Within r²SCAN+rVV10, the (0 0 1) surface of orthorhombic K<sub>3</sub>In<sub>4</sub>Bi<sub>4</sub> [Immm, No. 71] is found to have a surface energy per unit area of 0.43 J/m².
orthorhombic HfZr<sub>2</sub>N [Cmc2<sub>1</sub>, No. 36] was studied in r²SCAN, where its formation enthalpy equals -1.04 eV per atom.